With RPBE//r2SCAN+rVV10, we obtain for the Au(100) surface carrying 8.9 adsorbed sulfur atoms per nm², with no termination before adsorption (1.34 nm² surface cell) (remark: a rebuilt layer, which a real surface needn't reach; r2SCAN+rVV10 missed its lab check on level shifts) a work function of 5.50 eV and a change in work function from the unmodified surface of 0.65 eV.

Calculations on an adlayer of iPr-amd on Al-terminated NiAl(100) (1.49 nm² cell, iPr-amd: N,N'-diisopropylacetamidinate) with rev-vdW-DF2 yield a work function (0.7 per nm²) of 3.36 eV, a mean Bader charge per adsorbate (0.7 per nm²) of -1.09 e, a work function (1.3 per nm²) of 2.81 eV, a mean Bader charge per adsorbate (1.3 per nm²) of -1.12 e, a work function (2.0 per nm²) of 2.46 eV and a mean Bader charge per adsorbate (2.0 per nm²) of -1.12 e.